Simulation summary

NaLiS2 (P63/mmc), -1.5% biaxial strain in the (0001) plane
functional: WC
hole effective mass (harmonic mean over directions): 0.692 m0
strain energy: 2.103 meV atom⁻¹
⟨σ_∥⟩ (tension positive): -1.172 GPa

rhombohedral gallium aluminum oxide (GaAlO3) (R3, #146), (0001) plane strained biaxially by +1.5%
functional: GGA-PBE
remark: doubtful
hole effective mass (harmonic mean over directions): 2.381 m0

WMoSe2Te2 (P3m1), -0.75% uniaxial strain along [11-20]
functional: LDA
hole effective mass (harmonic mean over directions): 1.198 m0

monoclinic SnSSe (Cc, #9), uniaxial [010] strain of -0.8%
functional: GLLB-SC
remark: doubtful
hole effective mass (harmonic mean over directions): 0.667 m0

trigonal magnesium zinc telluride (MgZn3Te4) (P3m1, #156), lattice fixed to that of CdZn3Te4
functional: GGA-PBEsol
hole effective mass (harmonic mean over directions): 0.226 m0

α-quartz silica (P3221, #154), at 4.5 GPa
functional: LDA
remark: doubtful
hole effective mass (harmonic mean over directions): 3.467 m0

tetragonal Mg5Se4Te (I-4m2, #119)
functional: r²SCAN
hole effective mass (harmonic mean over directions): 0.726 m0

SbScSe2Te (R3m), on the lattice of SbGaSe2Te
functional: LDA
hole effective mass (harmonic mean over directions): 0.290 m0

α-boron (R-3m, #166), [1-100]–[0001] shear strain: +2.4%
functional: GGA-PBE
hole effective mass (harmonic mean over directions): 0.282 m0
lab value: unstrained B (β-rhombohedral, R-3m): hole mass = 1.8 m_e

monoclinic GeSi2 (C2/c, #15), (001) plane strained biaxially by -3.6%
functional: mBJ
hole effective mass (harmonic mean over directions): 0.264 m0

GeSb2Se2Te2, sheet, -1% uniaxial strain in its plane, at right angles to a shortest lattice vector
functional: rVV10
hole effective mass (harmonic mean over directions): 0.494 m0
strain energy: 0.519 meV atom⁻¹
in-plane uniaxial stress (+ tensile, − compressive): -0.769 N/m

monoclinic GeSi2O6 (C2, #5), +2.4% [001] uniaxial strain, lateral dimensions fixed
functional: LDA
remark: doubtful
hole effective mass (harmonic mean over directions): 3.557 m0

tetragonal Al4P3As (I-42m, #121), (001) plane strained biaxially by +0.5%
functional: GGA-PBEsol
hole effective mass (harmonic mean over directions): 0.347 m0
strain energy: 0.370 meV atom⁻¹
⟨σ_∥⟩ (tension positive): 0.594 GPa

trigonal yttrium lutetium aluminum oxide (YLuAl2O6) (P-3m1, #164), uniaxial [0001] strain of +1.2%
functional: GGA-PBEsol
hole effective mass (harmonic mean over directions): 1.235 m0
strain energy: 0.847 meV atom⁻¹
σ_uniaxial (tensile > 0): 2.075 GPa

In2ScAlO6 (Cm)
functional: GGA-PBE
remark: doubtful
hole effective mass (harmonic mean over directions): 3.422 m0

trigonal magnesium mercury zinc sulfide (Mg2Hg3Zn3S8) (P3m1, #156)
functional: GGA-PBE
hole effective mass (harmonic mean over directions): 0.341 m0

Al4PAs3 (Amm2)
functional: r²SCAN
hole effective mass (harmonic mean over directions): 0.287 m0

hexagonal silicon carbide (SiC) (P-6m2, #187), (0001) plane strained biaxially by +1.2%
functional: GFN1-xTB (tight binding)
remark: doubtful
hole effective mass (harmonic mean over directions): 1.740 m0
lab value: unstrained SiC (4H, P63mc): hole mass = 1 m_e (density-of-states)

monoclinic sodium copper oxide (NaCu7O4) (C2/m, #12)
functional: PBE+D3(BJ)
remark: doubtful
hole effective mass (harmonic mean over directions): 0.968 m0

PbZrO2Se (P4/mmm), at 15 GPa
functional: r²SCAN
remark: doubtful: the cell may not be fully relaxed
hole effective mass (harmonic mean over directions): 0.161 m0

Mg3Zn3SSe5 (P3m1)
functional: GGA-PBE
hole effective mass (harmonic mean over directions): 0.452 m0

rhombohedral In4Se3S (R3m, #160), (0001) plane strained biaxially by -0.8%
functional: PBE+D3(BJ)
hole effective mass (harmonic mean over directions): 0.121 m0
⟨σ_∥⟩ (tension positive): -0.606 GPa

orthorhombic AgGaAsCl (I212121, #24)
functional: rSCAN
remark: doubtful
hole effective mass (harmonic mean over directions): 0.460 m0

monoclinic zirconium titanate (ZrTiO4) (C2/m, #12), (001) plane strained biaxially by -1.5%
functional: GGA-PBE
remark: doubtful
hole effective mass (harmonic mean over directions): 2.181 m0